the aqueous cleavage of the Si-H bond of SiH2(OH)-H by water, 3 further explicit waters, in pure water, associative path | ωB97M-V/SMD//B3LYP-D4 (remark: this method missed its lab check) | electronic energy of the reactant complex relative to the separated reactants -21.4 kJ/mol | electronic energy of the first transition state relative to the separated reactants (Si-O forms and 2 H transfers) 50.2 kJ/mol | electronic energy of the intermediate relative to the separated reactants (adduct) 49.5 kJ/mol | electronic energy of the second transition state relative to the separated reactants (Si-H breaks and H transfer) 64.6 kJ/mol | electronic energy of the product complex relative to the separated reactants -89.7 kJ/mol
monoclinic (P21/c) HfO2 with Sc on 6.25% of the cation sites and compensating vacancies on 1.56% of the O sites, clamped to the polar phase's (111) plane at -2% biaxial strain, in its own lowest orientation, one quasi-random Hf30Sc2O63 cell | r2SCAN meta-GGA (remark: not checked against measurements; the monoclinic phase is strongly distorted) | energy relative to the polar Pca21 film -10.0 meV per formula unit
monoclinic HfO2, Zr(Hf)–S(O) complex, charge state -1, total spin 1/2, O site with CN = 3 (avg. O–Hf 2.08 Å), point group ≈ C1 | r2SCAN on HSE06 geometries | net spin on all the Hf atoms 0.26 electrons | net spin on all the O atoms 0.29 electrons | net spin on all the S atoms 0.02 electrons | net spin on all the Zr atoms 0.43 electrons
Ta-on-W substitutional defect in suspended monolayer 2H-WS2 subjected to 2% equibiaxial tension | r2SCAN+rVV10 + spin-orbit coupling (remark: such values missed their lab check) | transition level above valence band (+1/0) -0.28 eV | transition level below conduction band (+1/0) 1.71 eV | transition level relative to the vacuum level (+1/0) -6.07 eV | transition level above valence band (0/-1) 0.51 eV | transition level below conduction band (0/-1) 0.92 eV | transition level relative to the vacuum level (0/-1) -5.29 eV
Ge(100)-(2×1) with one OH and one H coadsorbed on each dimer in a non-alternating arrangement along the row, surface O atom (bonded to Ge, and to Ti of the adsorbate; 0.1 Å above the adsorbate-free surface's top heavy atom) beside the adsorbed product of the step O-H* + Ti(OiPr)4 → O-Ti(OiPr)3* + iPrOH, adsorbate coverage of 0.78 per nm² | r2SCAN+rVV10 (remark: the product may have lower forms) | bond length O-Ge 1.79 Å | bond length O-Ti (to the adsorbate) 1.81 Å
amorphous In-Ga oxide (In:Ga = 1:5), Ga atom (bonded to 4 O; 3.73 Å from the defect) at an O vacancy with one H 4.1 Å away (charge +1; as H on metal; the missing O was bonded to 3 Ga; the metals nearest to the vacant site are Ga at 2.2 Å, Ga at 2.6 Å, Ga at 2.9 Å, Ga at 3.1 Å and Ga at 3.1 Å) | r2SCAN meta-GGA (remark: not checked against measurements; a learned potential made the glass; without the cell's charged background, about 0.2 eV higher per unit of positive charge; with the core hole its sign may differ) | initial-state Ga 1s binding-energy shift (relative to its element's mean in the defect-free film) -0.06 eV | initial-state Ga 1s binding-energy shift (relative to the same atom without the defect) 0.06 eV
gaseous TaCl5(NCMe), name: (acetonitrile)pentachlorotantalum | G0W0@ωB97X-D3(BJ)//ωB97X-D3(BJ) (remark: not checked against measurements) | binding energy of occupied level 7 (counted from the highest, with levels of like energy grouped) 13.5 eV | binding energy of occupied level 8 (counted from the highest, with levels of like energy grouped) 14.0 eV | binding energy of occupied level 9 (counted from the highest, with levels of like energy grouped) 14.5 eV | binding energy of occupied level 10 (counted from the highest, with levels of like energy grouped) 17.0 eV | binding energy of occupied level 11 (counted from the highest, with levels of like energy grouped) 17.5 eV | binding energy of occupied level 12 (counted from the highest, with levels of like energy grouped) 18.9 eV
single H atom inserted into amorphous TaC, one simulation box, in the deepest energy well, surrounded by Ta at 1.97, 2.02 and 2.03 Å | r2SCAN meta-GGA (remark: a learned potential made the glass) | Bader charge of H -0.60 e | rough partial volume of H 1.3 Å³ | largest displacement of a host atom (one of Ta) 0.05 Å
Al(hfac)(CH3)2 adsorbed on Al/Cu-terminated θ-CuAl2(101), hfac: hexafluoroacetylacetonate | rev-vdW-DF2 (remark: some starts fell apart, so it may be short-lived) | shortest bond from adsorbate O to surface Al 1.86 Å | shortest bond from adsorbate C to surface Cu 2.10 Å | longest Al-C bond length within the adsorbate 1.97 Å | longest Al-O bond length within the adsorbate 1.95 Å | longest O-C bond length within the adsorbate 1.47 Å | longest C-C bond length within the adsorbate 1.52 Å
AlN (wurtzite), Zn content 8.33% and Zr content 8.33% of cation sites, +2% biaxially strained (0001) film, disorder represented by a single Al40Zn4Zr4N48 SQS, concerted polarization flip through the flat-layered hexagonal structure | r2SCAN+rVV10 | mean travel of the anions relative to the cations 1.057 Å | effective charge of an anion over its travel -3.02 e
Al(CH3)2Cl_ad on the IrAl(110) facet terminated by both Al and Ir and already bearing CH3 at a surface density of 7.8 nm⁻², slab area 1.02 × 10⁻¹⁴ cm² per cell | RPBE//rev-vdW-DF2 (remark: the same calculation in rev-vdW-DF2 missed its lab check on clean surfaces; it binds differently on the clean surface) | change in adsorption energy from the clean surface (positive if weaker) 1.12 eV
diamond cubic Si [Fd-3m], Al on Si's site next to Pt on Si's site, in its lowest form at each charge | HSE06 hybrid DFT (remark: the spin is unsure) | change in formation energy at a hydrostatic volume change of -1.5% (charge -1, Fermi level at the valence band top) 17 meV | change in formation energy at a hydrostatic volume change of +1.5% (charge -1, Fermi level at the valence band top) -20 meV | change in formation energy at -2% biaxial strain in the (001) plane in the most favourable orientation (charge -1, Fermi level at the valence band top) -268 meV | change in formation energy at +2% biaxial strain in the (001) plane in the most favourable orientation (charge -1, Fermi level at the valence band top) -362 meV | change in formation energy at -1% strain under uniaxial stress along [110] in the most favourable orientation (charge -1, Fermi level at the valence band top) -133 meV | change in formation energy at +1% strain under uniaxial stress along [110] in the most favourable orientation (charge -1, Fermi level at the valence band top) -178 meV